DFT results

crystal, space group, case, theory, remark, result
HfF4(100) slab with one more HfF4 unit, -, "reaction Hf* + NH3(g) → Hf(NH3)* at the added Hf atom (originally bonded to 6 F), A = 1.52 nm² per surface cell", rev-vdW-DF2//r²SCAN+rVV10, not checked against measurements, reaction energy ΔE for taking up the ligand -1.47 eV
"bare tetragonal SrTiO3(001), SrO-ended", -, "etch step *OH + *OH → *O + H2O(g) (H2O forming from OH and a neighbouring OH; once the site has reacted with 2 HF), 1.21 nm² cell", r²SCAN+rVV10, not checked against measurements; a better way to the gas may need less; the initial surface may have a lower form, largest cumulative energy rise from any state to a later one on the reaction and desorption pathway 2.00 eV
interstitial hydrogen near the interface between amorphous HfO2 and the underlying amorphous Al2O3, -, "z = 0.3 Å into a-Al2O3 (z = 0 at interface 2), nearest bonded atoms 1 O at q = +1 and 2 Hf at q = -1", HISS, one site in one model; not converged with the cell's size; its depth differs with its charge; the same calculation in HSE06 missed its lab check, thermodynamic transition level ε(+1/-1) relative to the valence band maximum of amorphous HfO2 3.80 eV
wurtzite AlN with Be on 16.7% of the cation sites and Hf on 16.7% of the cation sites, -, "stress-free, one quasi-random Al32Be8Hf8N48 cell", LDA, not checked against measurements, unit-cell dimension a 3.147 Å; c 4.848 Å
monoclinic P21/c ZrO2 co-doped with In (6.25%) and Nb (6.25%) on the cation sublattice, -, "zero stress, one Zr28In2Nb2O64 special quasirandom structure (SQS)", LDA, -, "tr(ε^S)/3 (static, relative) 20.2; minimum principal static dielectric constant (clamped, constant strain) 16.3; middle principal static relative permittivity at fixed strain 21.3; largest principal static relative permittivity ε^S 23.1"
ferroelectric o-phase (Pca21) Hf0.5Zr0.5O2 (001) layer between two grounded Ti-terminated TiN (111) contacts, -, "8 cation layers thick, ordered alloy, rock-salt TiN strained to match the film, abrupt interfaces, single domain, polarization referenced to cubic fluorite, 1/2 extra O per outermost cation at the top interface, polarization pointing away from that interface", spin-polarized r²SCAN+rVV10 on geometries relaxed without spin, not checked against measurements; the film became distorted at an interface; the reference film became distorted at an interface; includes any change in the interface's reconstruction, "excess-oxygen formation energy at the initially stoichiometric interface (uncorrected, chemical potential set by O2 at 0 K) -5.72 eV per O added"
As in place of one Si atom 4.5 Å below the Mo/Si-terminated tetragonal MoSi2(110) surface, -, -, rev-vdW-DF2, -, h_As above the clean-surface top atomic plane -4.53 Å; As off-centering distance 0.01 Å; As–Mo nearest-neighbour distance 2.59 Å; As–Si nearest-neighbour distance 2.66 Å; Bader charge on As -0.44 e; max. host atom displacement 0.08 Å
amorphous HfSiO4, -, one He atom, r²SCAN+rVV10, not checked against measurements; a learned potential made the glass, "median permeation barrier over 5 cells (highest point on the lowest-barrier path through the glass, relative to the free gas) 0.47 eV; permeation barrier height ΔE‡ + ΔZPE (highest point of the easiest path through the glass minus the free gas, median of 5 cells) 0.52 eV; diffusion energy barrier ΔE_diff (top of the easiest pathway through the glass, with the lowest-energy site as zero), median value for 5 cells 0.50 eV; diffusion activation barrier E_D with zero-point vibrational energy (deepest well to the highest point on the easiest path through the amorphous matrix, median for 5 cells) 0.53 eV"
layer of adsorbed SiH3 on Ni/Si-terminated NiSi(010) (lattice parameters b < a < c), -, lateral cell area: 1.16 nm², r²SCAN+rVV10//rev-vdW-DF2, not checked against measurements; the surface itself rearranges; at best metastable in rev-vdW-DF2, "average formation energy per adsorbate with respect to SiH4 and H2 gases, 8.7 adsorbates/nm² -0.45 eV"
bare tungsten(110), -, "reaction SiH3(NSi2H6) → SiH2(NSi2H6)* + H* at a full inhibitor layer of (dimethylamino)trimethylsilane (bound by SiMe3(NMe2) → SiC5H14N* + ½ H2; 2.0 per nm²), slab cell with a surface area of 1.48 nm²", r²SCAN+rVV10, "not checked against measurements; the inhibitors move aside, over an unknown barrier", "ΔE_TS (vs. separated reactants) -2.92 eV; energy barrier with respect to the adsorbed state 0.02 eV; TS energy on the inhibited surface relative to that on the uninhibited surface, each at its best site 4.00 eV; E(adsorbed products) − E(separated reactants) -3.26 eV"
"Si0.5Ge0.5(100)-(2×1), with one F on each dimer atom", -, "etch step (*Ge)2(*GeF)SiF + F2(g) → (*Ge)2SiF2 + *GeF2 (F2 breaking the Si-Ge dimer bond), at a site where one Si atom starts bonded to F at 1.59, Ge at 2.38, Ge at 2.39, Ge at 2.46 Å, 1.22 nm² cell", r²SCAN+rVV10, one random arrangement of the alloy, difference in zero-point vibrational energy between the product and the separated reactants 0.07 eV
hafnium-doped wurtzite AlN (6.25% of the cation sites) with 2.08% compensating cation vacancies, -, "film orientation (0001), +3% biaxial strain, single quasi-random Al44Hf3N48 supercell, mono-domain", LDA, not checked against measurements, "piezoelectric constant e33 2.86 C/m²; piezoelectric constant e31 -0.51 C/m²; piezoelectric constant e15 -0.16 C/m²; e31,f piezoelectric coefficient of a substrate-clamped film -2.07 C/m²"
HfOsP, P-62m, at the r2SCAN equilibrium geometry, r²SCAN + Boltzmann transport with a constant mean free path, this method missed its lab check; a component's sign depends on the scattering that is assumed; so anisotropic that a polycrystal's value can lie far from the mean, "low-field ordinary Hall constant at 295 K for a field applied along the a direction (positive if hole-like) 1.07 ×10⁻¹⁰ m³/C; weak-field ordinary Hall constant at 295 K for a c-axis field (positive if hole-like) 15.8 ×10⁻¹⁰ m³/C; ordinary Hall coefficient R_0 in the weak-field limit at 295 K, averaged over directions (negative for electron-like carriers) 5.99 ×10⁻¹⁰ m³/C"
monoclinic HfO2(-111) hydroxylated to 2.3 bridged and 2.3 terminal OH groups/nm², -, "C atom (bonded to 2 H and 2 C; one of 2 alike) of intact adsorbed trimethyl(pyrrolidino)silane, surface concentration Γ = 0.76 nm⁻²", PBEsol ΔSCF on r²SCAN+rVV10 geometries, not checked against measurements, core-level C 1s binding-energy shift (relative to C bonded to 2 H and 2 C in gaseous SiMe3(NC4H8)) -0.44 eV
a-GaZnO (Ga:Zn = 2:1), -, "O atom (bonded to 2 Ga and 1 Zn; 3.81 Å from the defect) at interstitial H (charge +1; as a hydroxyl; nearest metals Ga at 2.2 Å, Ga at 2.3 Å, Ga at 2.6 Å, Ga at 2.8 Å and Ga at 3.4 Å)", LAK on r²SCAN geometries, such values missed their lab check; a learned potential made the glass, oxygen-17 quadrupolar coupling C_Q 4.63 MHz
SrAu2Al2, P4/nmm, at the r2SCAN equilibrium geometry, r²SCAN, -, Fermi velocity averaged over the Fermi surface 7.08 ×10⁵ m/s
solid Ba(C5Me5)2(C4H13N3) (C4H13N3 has SMILES NCCNCCN), -, "ordered representation of a disordered molecular crystal, in space group C2/c, primitive cell containing 4 formula units", rev-vdW-DF2, -, mass density 1.373 g/cc; cell edge length parallel to the unique axis 19.990 Å
monoclinic (P21/c) ZrO2 with Sc on 6.25% of the cation sites and compensating vacancies on 1.56% of the O sites, -, "clamped to the polar phase's (001) plane at -1% biaxial strain, in its own lowest orientation, one quasi-random Zr30Sc2O63 cell", r²SCAN+rVV10, -, average AIM (Bader) charge of Sc 2.11 e; average AIM (Bader) charge of Zr 2.68 e; average AIM (Bader) charge of O -1.34 e
bare Ta(110), -, "S atom (in C2H5S; bonded to C, and to 4 Ta of the surface) of reacted EtSH (split into C2H5S (on Ta) and H (on Ta)), coverage 0.81 per nm²", r²SCAN ΔSCF on r²SCAN+rVV10 geometries, not checked against measurements; other products may be lower, "core-level S 2p3/2 binding-energy shift (relative to S bonded to H and C in gaseous EtSH, after adding the adsorbate-free surface's work function) -1.24 eV; initial-state part of the S 2p3/2 shift (relative to S bonded to H and C in gaseous EtSH, after adding the adsorbate-free surface's work function) 2.26 eV; final-state (screening) part of the S 2p3/2 shift (relative to S bonded to H and C in gaseous EtSH, after adding the adsorbate-free surface's work function) -3.50 eV"
gas-phase reaction Sr(OiPr)2 → SrH(OiPr) + Me2CO, -, -, ωB97M-V, -, imaginary frequency of the transition state (absolute value) 126 cm^-1; R_TS(C-H) for bond breaking 2.494 Å; R_TS(Sr-O) for bond breaking 2.466 Å; Sr-H distance of the forming bond at the TS 2.265 Å
amorphous SiO2 with 4.1 OH per nm², -, "reaction O-[C5H15N2Si]* + MoO2Cl2 → O-MoOCl2(O[C5H15N2Si])* at a full inhibitor layer of tris(dimethylamino)(methyl)silane (bound by SiMe(NMe2)3 + H* → SiC5H15N2* + C2H7N; 1.4 per nm²), 1.45 nm² cell", r²SCAN+rVV10, not checked against measurements; a higher saddle may lie on the way; an unconfirmed saddle; one patch of a glass that a learned potential made; other bonds change too; the slab has a lower form, ΔE_TS (vs. separated reactants) -0.16 eV; energy barrier with respect to the adsorbed state 0.48 eV
gaseous RuO2Cl2, -, name: dichlorodioxoruthenium, PBE0-D3(BJ)//ωB97X-D3(BJ), -, E(triplet) − E(singlet) 0.23 eV
clean (111) surface of iridium, -, "reacted H2O2 (split into H2O (on Ir) and O (on Ir)), surface concentration Γ = 0.98 nm⁻²", r²SCAN on r²SCAN+rVV10 geometries, other products may be lower, work function after adsorption 5.03 eV
tetragonal (P42/nmc) ZrO2 with Ti on 37.5% of the cation sites, -, "stress-free, one quasi-random Zr20Ti12O64 cell", LDA, "the same calculation in r2SCAN+rVV10 missed its lab check; the tetragonal cell is distorted, and is tetragonal only on average", "tr(ε^S)/3 (static, relative) 44.7; minimum principal static dielectric constant (clamped, constant strain) 23.1; middle principal static relative permittivity at fixed strain 48.8; largest principal static relative permittivity ε^S 62.1"
H at the Ir/TiN coincidence phase boundary with (111) planes facing each other and N-terminated TiN, -, "one solute atom per 1.02 nm², with TiN strained 0.8% and 0.8% to fit a 16:13 surface-cell match at 13.9° rotation", PBEsol, "the same calculation in r2SCAN missed its lab check; an idealized interface, with no sites tried inside the TiN", "change in Griffith work of interfacial separation per solute atom (Rice-Wang, negative if embrittling), solute on the TiN fracture surface -1.19 eV"
SiO2 on the polar faces of GaN, -, Si atom (bonded to 4 O at 1.59 to 1.76 Å; 1.8 Å from the defect's centre; 4.3 Å into the amorphous SiO2 from the interface at the Ga face (0001) of GaN) at an O vacancy (charge +2; 4.4 Å into the amorphous SiO2 from the interface at the Ga face (0001) of GaN) in a stack, r²SCAN ΔSCF on HSE06 geometries, atoms' shifts narrowly missed their lab check; one small model of the interface; includes a wider rearrangement of the stack; atoms move off their sites; the defect has rebonded away from its first site; the frozen core made Si's shifts 12% too large in test molecules, Si 2p XPS peak shift toward higher binding energy from the average position inside the amorphous SiO2 before the defect is introduced 1.23 eV
polar orthorhombic (Pca21) Hf0.5Zr0.5O2 with Sn on 6.25% of the cation sites, -, "(001) film at 0% biaxial strain, one quasi-random Hf15Zr15Sn2O64 cell", r²SCAN+rVV10, not checked against measurements, unit-cell dimension a 5.255 Å; lattice constant b 5.036 Å; c 5.065 Å
amorphous In-Ga oxide (In:Ga = 1:5), -, "O atom (bonded to 1 In and 2 Ga; 2.96 Å from the defect) at an O vacancy holding two H (charge +2; as one H on metal and a hydroxyl; the missing O was bonded to 1 In and 3 Ga; nearest metals Ga at 1.9 Å, Ga at 2.2 Å, Ga at 2.3 Å, In at 2.5 Å and Ga at 3.6 Å)", LAK on r²SCAN geometries, such values missed their lab check; a learned potential made the glass, oxygen-17 quadrupolar coupling C_Q 5.01 MHz
β-Si3N4, P63/m, "interstitial Pt, net spin 1 μB at charge +1 and 0 μB at charge 0", HISS, such values missed their lab check, "vertical transition energy for radiative electron capture, initial charge state +1 2.65 eV; E_abs for electron photoemission to the conduction band from q = 0 (vertical) 5.22 eV; vertical emission energy for radiative hole capture at charge state 0 1.40 eV; vertical excitation energy from the VBM to the defect level, initial charge state +1 3.98 eV"
monoclinic ZrO2, P21/c, "C on O's site next to Cl on O's site, charge +3, at a 3-fold site of O, C1 symmetry, local vibrational mode: the only one, mainly a stretch of O-C", RPBE at r²SCAN's lattice, "its lab check passed, but had no case like this", harmonic frequency 874 cm^-1
gas-phase dissociative ionization e⁻ + ZnMe(NEtMe) → ZnMe⁺ + NEtMe + 2 e⁻, -, -, r²SCAN-D4//ωB97X-D3(BJ), not checked against measurements, thermochemical onset at 0 K 10.25 eV
free-standing (001) slab of tetragonal (P42/nmc) Hf0.5Zr0.5O2 with 4 cation layers, -, "indexed on a 3.6 × 3.6 × 5.2 Å cell, Hf and Zr in alternate planes, in-plane lattice relaxed, with areas as cut, bare", r²SCAN+rVV10, "not checked against measurements; the film left that phase as it relaxed, and what it became depends on the search", "interlayer spacing between cation layers 1 and 2 (numbered from the surface, averaged over both faces) 2.453 Å; interlayer spacing between cation layers 2 and 3 (numbered from the surface, averaged over both faces) 2.766 Å"